Computed values

When the (0 0 1) surface plane of cubic CoSe2 (space group No. 227) (9.6 Å film) is calculated with HSE06, the work function is 5.74 eV.
When a neutral vacant Ag site (site 7 of 7) in orthorhombic Ag14GaGe (space group No. 38) (32-atom cell, from the pure elements) is calculated with SevenNet-0 (machine-learned potential), the defect formation energy is 0.54 eV.
When monoclinic Mg2Al3InTe8 (space group No. 6) is calculated with PBEsol, the volume is 32.5 Å³ per atom.
When neutral interstitial O in tetragonal CrRu2Zn (space group No. 123) (32-atom cell) is calculated with WC, the density of states within about 0.4 eV of the Fermi level is 0.829 states/eV per atom.
We ran SOGGA on the (1 0 1) surface plane of tetragonal Sc5Ag4Zn (space group No. 123) (6.6 Å film) and found that its work function is 3.41 eV.
We ran vdW-DF2 on tetragonal CdBe2HgTe4 (space group No. 121) and found that its elastic constant C33 is 59.41 GPa, its elastic constant C44 is 22.27 GPa, its highest zone-centre vibration of the computed cell is 392.0 cm⁻¹, its energy of mixing from CdHg3Te4 and CdBe3Te4 in the I-42m structure is 38.81 meV/atom, its Poisson's ratio (Hill average) is 0.294 and its longitudinal speed of sound in a polycrystal is 3.330 km/s.
We ran HSE06 on Zr6N (space group C2/m) and found that its density of states within about 0.4 eV of the Fermi level is 0.571 states/eV per atom.
When the (11-20) surface plane of rhombohedral Ba2AuSi (space group No. 160) (8.9 Å film) is calculated with r2SCAN+SOC, the density of states within about 0.2 eV of the Fermi level is 0.617 states/eV per atom.
When the (0001) surface plane of hexagonal Pt3In (space group No. 194) (6.9 Å film) is calculated with r2SCAN, the surface energy is 1.43 J/m².
We ran LDA on a neutral Si-on-Fe antisite defect in trigonal Fe2Si3 (space group No. 164) (30-atom cell, Si-rich) (remark: doubtful: it includes the strain energy of another functional's geometry) and found that its defect formation energy is 0.28 eV.
When the (1 1 0) surface plane of tetragonal Ti4CoZn3 (space group No. 123) (8.5 Å film) is calculated with r2SCAN, the density of states within about 0.2 eV of the Fermi level is 0.636 states/eV per atom, the spin polarisation near the Fermi level is 7.62 % and the largest spin moment on one atom is 1.625 μB.
When the (1 0 0) surface plane of orthorhombic AgAlS2 (space group No. 33) (13.2 Å film) is calculated with HSE06, the computed band gap is 2.89 eV. When bulk AgAlS2 (chalcopyrite, I-42d) is measured, the band gap is 3.13 eV.
When orthorhombic Pt4CuAgGa2 (space group No. 65) is calculated with PET-OMAD-S (machine-learned potential), the energy of mixing from Pt2CuGa and Pt2AgGa in the I4/mmm structure is 10.12 meV/atom.
We ran PET-OMat-S (machine-learned potential) on Ga2SiSe (space group I-42d) and found that its shear modulus (Hill average) is 34.60 GPa, its Young's modulus (Hill average) is 85.85 GPa, its elastic constant C11 is 87.02 GPa, its elastic constant C12 is 40.68 GPa, its elastic constant C13 is 38.01 GPa and its elastic constant C33 is 89.16 GPa.
When tetragonal MoIr8 (space group No. 139) is calculated with r2SCAN, the energy of formation is -0.15 eV per atom.
When a neutral vacant S site (site 3 of 3) in hexagonal MoVS3Te (space group No. 187) (36-atom cell) is calculated with LDA, the density of states within about 0.4 eV of the Fermi level is 0.474 states/eV per atom, the spin polarisation near the Fermi level is 2.04 %, the net spin moment of the cell is 2.662 μB and the largest spin moment on one atom is 0.512 μB.